Task: estimate the ωB97M-V/SMD//B3LYP-D4 result for the oxidation of the Ge-Si bond of Ge(OH)3-SiH3, a molecular model of SiGe, by CH₃C(O)OOH with HF in aqueous solution (3 extra waters included explicitly, relative to the preassociated etchant at 1 M, multistep oxidation path) (remark: this method missed its lab check; the vibrations don't confirm a saddle).
Answer: Gibbs energy of the eighth transition state relative to the separated reactants (H transfer, 25 °C) -1.6 kJ/mol